1. monoclinic ordered Ba2AuAs0.5P0.5 (P2/m), T = 300 K: r2SCAN+rVV10 100 × F_cubic/F_harmonic at classical thermal displacements 23, percentage contribution of four-phonon processes to the scattering of heat-carrying phonons 9, percentage contribution of tunneling to thermal conductivity 8
2. monoclinic In3AsTe3 (Cm), valence-band holes: HSE06+SOC Seebeck coefficient α for a doping density of 1e+18/cm³ at room temperature 426 μV/K, Seebeck coefficient α for a doping density of 1e+19/cm³ at room temperature 243 μV/K, Seebeck coefficient α for a doping density of 1e+20/cm³ at room temperature 112 μV/K, Seebeck coefficient α for a doping density of 1e+21/cm³ at room temperature 23 μV/K
3. orthorhombic AgCaF3 (Pnma): DFT (r2SCAN) vibrational free energy at 50 K 36 meV atom⁻¹, vibrational free energy at 100 K 32 meV atom⁻¹, vibrational free energy at 200 K 13 meV atom⁻¹, vibrational free energy at 298 K -17 meV atom⁻¹, vibrational free energy at 600 K -148 meV atom⁻¹, vibrational free energy at 1000 K -381 meV atom⁻¹
4. Sr2Sb2O2Se3 (C2/m), electrons: HSE06+SOC Seebeck coefficient α for a doping density of 1e+18/cm³ at 600 K -587 μV/K, Seebeck coefficient α for a doping density of 1e+19/cm³ at 600 K -391 μV/K, Seebeck coefficient α for a doping density of 1e+20/cm³ at 600 K -207 μV/K, Seebeck coefficient α for a doping density of 1e+21/cm³ at 600 K -72 μV/K